{"formula": "4H-SiC", "sg": "P63mc", "case": "interstitial Zn, 4H polytype, neutral, 1e20 defects/cm³, averaged over directions", "xc": "HSE06 (partly with r2SCAN force constants) + T-matrix and Boltzmann transport", "remark": "the same calculation in r2SCAN missed its lab check; from a small supercell, whose images affect the defect strongly", "lattice thermal conductivity at 300 K (with only the defect's force-constant change, as if it had no mass) [W/(m K)]": 277}